Computed values

## diffusion of the pair of substitutional Cl and a vacancy on Ni sites along the coincidence interface of NiAl(110) with O-terminated α-quartz SiO2(0001), periodic interface cell with 15:8 surface cells, 30° between the lattices, SiO2 strain 2.9% × 0.8%
r2SCAN results
remark: this method missed its lab check; an idealized interface; a lower path may exist
migration barrier E_m, [001] direction: 2.74 eV
minimum migration barrier over directions, relative to the bulk value: -0.28 eV
migration barrier in the easiest direction minus the bulk's, plus the segregation energy: -6.20 eV

## Si0.5Ge0.5(100) (2×1), H-capped on every dimer atom, with 4.9 nm⁻² of the H exchanged for Cl, recoil ejection of SiCl from the surface, 1.22 nm² cell, 0 K, initial velocity along the outward normal given to the whole SiCl unit, which is anchored by 3 Si-Ge bonds and whose Si sits 2.03 Å below the top atom
r2SCAN results
remark: Bader's method divides the host's own bonds unreliably
initial Bader charge of the Si recoil atom: 1.00 e
pre-recoil average Bader net charge of the germanium atoms bonded to it: -0.11 e

## aqueous cleavage of the Si-O bond of SiF3-OAl(OH)3⁻ (a cluster model of a silicate of Al) by water (helped by H3PO4), 1 M etchant, 3 more waters treated explicitly, associative channel
ωB97M-V/SMD//B3LYP-D4 results
remark: this method missed its lab check; the change with temperature is unreliable; the vibrations don't confirm a saddle; the metal has fewer neighbors than in many solids, so may react far more easily than its film; the metal may hold too few waters; forms with a further bridge, which can be much lower, were left out
maximum Gibbs energy rise from the reactants or any minimum to a later transition state at 80 °C: 47.2 kJ/mol
per-bond log10 TST rate (rate in s⁻¹) for 1 M etchant at T = 80 °C: 5.9
maximum Gibbs energy rise from the reactants or any minimum to a later transition state at 160 °C: 68.6 kJ/mol
per-bond log10 TST rate (rate in s⁻¹) for 1 M etchant at T = 160 °C: 4.7

## hydroxylated (101) face of α-cristobalite SiO2 with 4.9 OH nm⁻² present as single silanols, band of the Mo-N stretch of N bonded to two C and Mo (3 modes per cell) at the reacting site after the step O-H* + Mo(NMe2)4 → O-Mo(NMe2)3* + HNMe2, 1.6 nm² supercell
PBEsol results
remark: not checked against measurements; the product may have lower forms; less sure, as it couples to atoms that were held; rough, from few k-points
infrared intensity per cell, sum of the two in-plane polarizations: 65 km/mol